Computed values

At the PET-OMat-S (machine-learned potential) level, a (010)-oriented Sc2Se3 surface in P21/m (d_slab = 3.8 Å) shows a surface energy of 0.38 J/m^2.